Computed values

1. gaseous Fe(allyl)2: ωB97M-V//PBE0-D3(BJ) energy of the broken-symmetry singlet relative to the triplet 60.7 kJ/mol
2. amorphous mixed oxide of indium, gallium and zinc in the atomic proportions 4:2:3, O atom (bonded to 2 In, 1 Ga and 1 Zn; to 2 In and 1 Ga without the defect; 2.76 Å from the defect) at an O vacancy (charge 0; the missing O was bonded to 3 In and 1 Zn; nearest metals In at 1.8 Å, Zn at 1.8 Å, In at 2.5 Å, In at 3.1 Å and Zn at 3.6 Å): r²SCAN (remark: not checked against measurements; a learned potential made the glass; with the core hole its sign may differ) initial-state O 1s binding-energy shift (relative to its element's mean in the defect-free film) 0.46 eV, initial-state O 1s binding-energy shift (relative to the same atom without the defect) 0.32 eV
3. AlN (space group P63mc), hexagonal wurtzite, one-dimensional strain perpendicular to (10-10), lateral cell dimensions kept constant: r²SCAN distance between the Al-N neighbours that the load stretches most (at 15% tensile strain) 2.109 Å, distance between the Al-N neighbours that the load stretches most (at 18% tensile strain) 2.201 Å, distance between the Al-N neighbours that the load stretches most (at 19.5% tensile strain) 2.257 Å, distance between the Al-N neighbours that the load stretches most (at 21% tensile strain) 2.339 Å
4. a-Al2O3 slab with 7.2 surface OH per nm², reaction O-H* + Hf(MeCp)2Me(OMe) → O-Hf(MeCp)2Me* + MeOH (Hf(MeCp)2Me(OMe) = methoxo(methyl)bis(methylcyclopentadienyl)hafnium), A = 2.22 nm², P = 10 Pa: transition-state theory on HSE06-D3(BJ)//r2SCAN+rVV10 (remark: r2SCAN+rVV10 missed its lab check on sticking probabilities; a lower path may exist; includes a rearrangement of the surface; one patch of a glass that a learned potential made; the slab has a lower form; with estimated vibrations) log10 of the rate constant of the reaction from the adsorbed state in s⁻¹ (250 °C) 7.9
5. ZrSiO4 (space group I41/amd), interstitial Li atom: HSE (remark: a lower state may be missing; this method missed its lab check on levels) emission width at 300 K (hole capture at charge 0) 0.69 eV
6. polar orthorhombic (Pca21) ZrO2 with K on 6.25% of the cation sites and compensating vacancies on 4.69% of the O sites, at zero stress, single quasirandom Zr30K2O61 supercell without domain walls, tensor axes: 1 long axis, 3 along P (P = 0 in fluorite): r²SCAN (remark: not checked against measurements; a more distorted form of the stress-free polar phase is lower) elastic constant C11 320 GPa, elastic constant C22 311 GPa, elastic constant C33 321 GPa, elastic constant C23 109 GPa, elastic constant C13 99 GPa, elastic constant C12 122 GPa
7. fcc Cu Σ7 (321)[-111] symmetrical tilt boundary containing Ti, A = 0.96 nm² per solute: RPBE (remark: only its sign in r2SCAN was checked against measurements) Rice-Wang change in the work of separation per solute atom (negative if embrittling) (solute left where the cleavage finds it) 0.78 eV
8. reaction N2H4* → 2 NH2* on Ru(0001) precovered with 1.3 PhEt per nm², 1.59 nm² cell, PhEt: ethylbenzene: r2SCAN+rVV10//rev-vdW-DF2 (remark: the same calculation in rev-vdW-DF2 missed its lab check on clean surfaces' barriers; any barrier to entering the layer is left out) energy of the transition state relative to the gas-phase reactant -1.09 eV